## bare (110)-oriented InAs substrate, etch step CH3F(g) → CH3 (on 1 As) + F (on 1 In) (CH3F breaking its C-F bond), 1.57 nm² cell
HSE06-D3(BJ)//r²SCAN+rVV10 results
remark: its k-points omit Γ, so the gap may be too wide
computed Eg of the thin slab before reaction, surface states included: 1.99 eV
highest occupied level of the slab relative to the vacuum level before reaction: -5.54 eV
E_LUMO (slab, before reaction, vs. vacuum): -3.55 eV
computed electronic gap of the thin slab model at the TS geometry, counting surface states: 2.01 eV
computed electronic band gap of the product-adsorbed thin slab, with surface states included: 2.00 eV

## (101) face of α-cristobalite (SiO2) bearing 4.9 single silanols (≡Si–OH) per square nanometre, reaction O-H* + SiH2(NMe2)2 → O-SiH2(NMe2)* + HNMe2 (first ligand exchange), 1.63 nm² cell
r²SCAN+rVV10 results
computed thin-slab Eg including surface states prior to reaction: 6.71 eV

## Si(110), with one H on each top Si atom, etch step (*Si)SiH3 → *SiH + SiH2(g) (SiH2 leaving; once the site has reacted with 2 H2), 1.25 nm² cell
HSE06-D3(BJ)//r²SCAN+rVV10 results
remark: its k-points omit Γ, so the gap may be too wide
computed Eg of the thin slab before reaction, surface states included: 2.54 eV
highest occupied level of the slab relative to the vacuum level before reaction: -5.57 eV
E_LUMO (slab, before reaction, vs. vacuum): -3.03 eV

## H-covered AlN(0001), neutral P atom on N's site, H on three top atoms in four, 1.00 nm² cell
HSE06-D3(BJ)//r²SCAN+rVV10 results
remark: its k-points omit Γ, so the gap may be too wide
computed gap of the thin slab with its surface states (with P in the fourth atomic layer): 4.46 eV
highest occupied level of the slab (with P in the fourth atomic layer, relative to vacuum): -8.53 eV
lowest unoccupied level of the slab (with P in the fourth atomic layer, relative to vacuum): -4.06 eV